Computed values

orthorhombic ScMg2Ag (No. 63) by r2SCAN meta-GGA => abs. cross section per particle volume (small sphere in water, 400–700 nm) 25 μm²/μm³, abs. cross section per particle volume (small sphere in water, 700–1350 nm) 4.3 μm²/μm³
C10H19N2O4P (P21) by r²SCAN+rVV10 => hole effective mass along the b axis 9.8 m₀, mh* along a 20 m₀
tetragonal Ca2MgPt3Al4 (No. 115) by r2SCAN meta-GGA => L* value 87, a* coordinate in CIELAB color space -1, CIELAB b* 11, chroma C* 11
triclinic BaCoRuO5 (No. 2) by r²SCAN+U => formation energy -1.75 eV per atom
cubic Co2IrGa (No. 216) by r²SCAN with spin–orbit coupling => magnetization due to electron spin 0.84 T
orthorhombic La5Ge2P2 (No. 64) by r²SCAN+rVV10 => unscreened free-electron (Drude) plasma energy 1.85 eV, lowest principal unscreened plasma frequency 1.61 eV, lowest plasmon frequency 13.98 eV, solar-weighted absorptance of an optically thick sample 56 %, luminous transmittance T_lum for a 10 nm thin film 37 %, spectral extent of optical hyperbolicity 0.00 eV
Sr3Al2ZrO8 (P-3m1) by r2SCAN meta-GGA => mean atomic volume 13.9 Å^3/atom
tetragonal KMgP (No. 129) by r²SCAN with spin–orbit coupling => energy separation of the spin-split valence bands 0.00 meV, spin-splitting parameter α of the valence band 0.00 eV Å, conduction-band spin splitting Δc 0.00 meV, linear spin-splitting coefficient of the conduction band 0.00 eV Å